First-principles data

crystal	space group	case	theory	remark	result
Nb2V3Al	No. 166	(11-20) biaxial strain, ε_∥ = +2.4%, ε_⊥ = 0	DFT-PBEsol	without LO-TO splitting	highest zone-center phonon frequency 417 cm-1
YIn2GaN4	No. 6	-	DFT-PBEsol	-	hole mass (harmonic mean over directions) 1.922 m_e; shear modulus (Hill average) 47.30 GPa; Young's modulus (Hill average) 127.2 GPa; Poisson's ratio (Hill average) 0.345; longitudinal speed of sound in a polycrystal 5.675 km/s